According to MS1, a (100)-oriented surface of AgSbS2 (P2/c) (9.8 Å film) has a CBM depth below vacuum of 3.97 eV. According to HSE12, the (10-10) surface of Pb2Sn4S3Se3 (P-3m1) (3.6 Å film) has a CBM depth below vacuum of 3.74 eV. According to PBEsol, a (11-20)-oriented surface of Pb3CdSnS5 (lead cadmium tin sulfide) (R3m) (4.1 Å film) has a CBM depth below vacuum of 3.17 eV. At the HSE06 level, a (100)-oriented surface of SnGe4C (I-4m2) (7.6 Å film, hydrogen-capped) (remark: doubtful) shows a CBM depth below vacuum of 3.83 eV. At the r2SCAN+rVV10 level, a (100)-oriented surface of Ni2Ge3O8 (C2/m) (14.1 Å film) shows a CBM depth below vacuum of 3.74 eV. According to r2SCAN+rVV10, a (010)-oriented surface of MnSbS2Cl (Pnma) (7.5 Å film) (remark: not the ground state) has a CBM depth below vacuum of 3.98 eV. At the HISS level, Te_S (site 3 of 7) in a sheet of W5S7Se3 (1 in 14) (remark: doubtful) shows a CBM depth below vacuum of 3.56 eV. According to SCAN+rVV10, a (010)-oriented surface of RbAg2Cl3 (rubidium silver chloride) (Immm) (8.2 Å film) has a CBM depth below vacuum of 3.36 eV. According to MS0, a (001)-oriented surface of MgRuO4 (magnesium ruthenium oxide) (P2_1/c) (5.0 Å film) has a CBM depth below vacuum of 5.25 eV. At the PBEsol+D3(BJ) level, a (100)-oriented surface of CsAuClF2 (C2/m) (9.4 Å film) shows a CBM depth below vacuum of 4.85 eV. At the PBEsol level, a sheet of LuScS2Br2 (remark: doubtful) shows a CBM depth below vacuum of 4.55 eV. According to HISS+SOC, a (100)-oriented surface of Sr4BiBr5 (strontium bismuth bromide) (C2/m) (9.2 Å film) has a CBM depth below vacuum of 1.60 eV. According to HLE16, a (010)-oriented surface of CsCl2 (cesium chloride) (C2/m) (11.8 Å film) has a CBM depth below vacuum of 5.43 eV. According to r2SCAN, a (10-10)-oriented surface of MgZnSSe (P6_3mc) (10.4 Å film) has a CBM depth below vacuum of 3.49 eV. At the r2SCAN+rVV10 level, neutral Va_In in a sheet of InGa3Se4 (indium gallium selenide) (32-atom cell) (remark: doubtful) shows a CBM depth below vacuum of 6.00 eV. According to mTASK, a sheet of HfS2 (R-3m) (1 layer) has a CBM depth below vacuum of 4.51 eV. According to HSEsol, a sheet of Sb6S3Se2Te4 (Cm) (2 layers) (remark: doubtful) has a CBM depth below vacuum of 4.39 eV. At the HSE06 level, the (11-20) surface of MgCd3ZnTe5 (R3m) (4.5 Å film) shows a CBM depth below vacuum of 3.06 eV. At the HSE06 level, a (010)-oriented surface of Cd2ZnS2Te (Imm2) (8.4 Å film) shows a CBM depth below vacuum of 3.83 eV. At the r2SCAN level, the (010) surface of CuGa2AsSe2 (Cmc21) (10.3 Å film) shows a CBM depth below vacuum of 3.91 eV. According to HSE06, a (010)-oriented surface of SbGaS2Te (Cc) (9.3 Å film) has a CBM depth below vacuum of 4.53 eV. According to v2-sregTM, a (010)-oriented surface of MgHgS2 (magnesium mercury sulfide) (Pmc2_1) (14.0 Å film) has a CBM depth below vacuum of 4.64 eV. According to HISS, the (010) surface of MgZnS2 (Pnma) (3.7 Å film) (remark: doubtful: the cells may differ in a second way, such as a distortion that only some of them made, so their differences needn't come from the stated change) has a CBM depth below vacuum of 2.76 eV. According to rVV10, a sheet of InSbSe (Pm) (1 layer) (remark: doubtful) has a CBM depth below vacuum of 4.05 eV.